| compound | symmetry | method | remark | magnetic moment [μB per atom] |
|---|---|---|---|---|
| MnPt3Ni12 | P4/mmm | HISS | doubtful: the run may have ended in a false, metastable or unconverged electronic or spin state | 0.90 |